DFT results

gas-phase reaction RhF3 + SiH4 → RhHF2 + SiH3F
functional: r2SCAN-D4//ωB97M-V
remark: not checked against measurements; the reactants first form a complex; oxidative addition wasn't searched
single-step enthalpy of the transition state relative to separated reactants at 298 K: -62.5 kJ/mol

gas-phase reaction SiMe3(NC4H8) + HF → SiMe2F(NC4H8) + CH4, NC4H8: pyrrolidino
functional: ωB97M-V//PBE0-D3(BJ)
remark: not checked against measurements; the barrier from the reactants' complex may be much higher
single-step enthalpy of the transition state relative to separated reactants at 298 K: 121.6 kJ/mol
single-step activation free energy from separated reactants at 298 K and 1 bar: 170 kJ/mol
single-step activation free energy from separated reactants at 500 K and 1 bar: 202 kJ/mol
single-step activation free energy from separated reactants at 700 K and 1 bar: 235 kJ/mol